HSE06 gives BaSr7Ti4Tc4O24 in P4/mmm, No. 123 a computed minimum direct band gap of 2.60 eV.
r2SCAN+rVV10 gives CrMo4O15 in P1, No. 1 an enthalpy of formation of -1.98 eV/atom.